Computed values

With r²SCAN+SOC, we obtain for Au on the Pt site in RhPtSi [F-43m] (1 in 8) a D(E) averaged from about 0.4 eV below to about 0.4 eV above EF of 0.301 states/eV per atom.

With HSE, we obtain for Pb on the Si site in SrAgCuSi2 [I-4m2] (1 in 10) a D(E) averaged from about 0.4 eV below to about 0.4 eV above EF of 0.276 states/eV per atom.